DFT results

At the LAK on r²SCAN geometries level, an O atom (bonded to 2 In, 1 Ga and 1 Zn; 3.11 Å from the defect) at interstitial H (charge -1; as H on metal; nearest metals Zn at 1.8 Å, In at 1.9 Å, Zn at 2.5 Å, In at 3.4 Å and Zn at 3.5 Å) in a-InGaZnO4 model prepared by cooling at 3 K/ps (remark: such values missed their lab check; a learned potential made the glass; usually not the lowest form at this charge; includes a lasting rearrangement of the glass) shows a ¹⁷O C_Q of -1.06 MHz.
At the r²SCAN with semicore states level, an O atom (bonded to 4 In at 2.07 to 2.27 Å) in amorphous InGaO_x (In/Ga = 2/1) (sample 1, generated by quenching, no defect introduced) (remark: such values missed their lab check; a learned potential made the glass) shows a ¹⁷O C_Q of -1.29 MHz.